## C₆H₈CdN₆O₆ (P2₁/c, no. 14)
r²SCAN+rVV10 results
enthalpy of formation: -0.6 eV/atom

## MgHf6Zr (Amm2)
DFT-r2SCAN results
enthalpy of formation: 0.0 eV/atom